Calculated properties

Compound; Space group; Case; Method; Remark; Result
monoclinic Bi2Ti2O7; C2/m; vanadium-for-Ti substitution; r2SCAN with HSE06 band edges; -; "unpaired-electron count n_unp at a net charge of +1 0.00; unpaired-electron count n_unp at a net charge of 0 1; unpaired-electron count n_unp at a net charge of -1 2"
AgInW2O8; P2/c; Sn on In's site, in the growth that favours it most; r2SCAN with HSE06 band edges; further charges may be stable; defect formation energy E^f for a mid-gap Fermi level 0.79 eV
stannite-type Cu2CdSnSe4; -; antisite Cu on the Sn sublattice; r2SCAN with HSE06 band edges; further charges may be stable; unpaired-electron count n_unp at a net charge of -1 2
LiGe2N3; Cmc21; (110) surface, ending in LiGeN over N, from the bulk band edges; hybrid DFT (HSE06); -; ionization potential (IP) 6.52 eV
calcite-type ScBO3; -; Cl-for-O substitution; DD-RSH-CAM; further charges may be stable; "(+1/0) donor level above the valence band 7.31 eV; (+1/0) donor level below the conduction band 1.08 eV"
tetragonal Cu2BeSiTe4; I-42m; antisite Si on the Be sublattice, in the growth that favours it most; r2SCAN+rVV10 with HSE06 band edges; -; defect formation energy E^f for a mid-gap Fermi level 1.43 eV
TmRuB2; Pnma; (001) surface, ending in Ru over Tm; DFT (r2SCAN); -; WF 3.17 eV
orthorhombic Al2(B3O7)(OH); Pnma; (001) surface, outermost layer O, subsurface 2 Al, from the bulk band edges; hybrid DFT (HSE06); -; ionization potential (IP) 8.74 eV